DFT results

transition-state theory on rev-vdW-DF2//r²SCAN+rVV10 run on low-cristobalite SiO2(101) carrying 4.9 single (Q³) SiOH groups per 100 Å², reaction O-W(NtBu)2(NMe2)* + H2O2 → O-W(NtBu)2(OOH)* + HNMe2 (co-reactant's ligand exchange; following O-H* + W(NtBu)2(NMe2)2 → O-W(NtBu)2(NMe2)* + HNMe2; the grafted W is bonded to one O of the surface), periodic cell with a 1.63 nm² cross section (remark: r2SCAN+rVV10 missed its lab check on barriers; the products lie above the transition state) finished: base-10 logarithm of the forward reaction rate (s⁻¹ per vacant site) for the gaseous reactant at 1 Torr and 100 °C = 3.1, base-10 logarithm of the forward reaction rate (s⁻¹ per vacant site) for the gaseous reactant at 1 Torr and 200 °C = 2.4, base-10 logarithm of the forward reaction rate (s⁻¹ per vacant site) for the gaseous reactant at 1 Torr and 300 °C = 1.9, base-10 logarithm of the forward reaction rate (s⁻¹ per vacant site) for the gaseous reactant at 1 Torr and 400 °C = 1.6, log10 of the first-order rate constant in s⁻¹ for barrier crossing from the adsorbed state at 100 °C = 5.9, log10 of the first-order rate constant in s⁻¹ for barrier crossing from the adsorbed state at 200 °C = 7.1